compound, space group, method, surface energy [J/m²]
(211)-oriented silicon disulfide surface, I-42d, DFT (r2SCAN), 0.1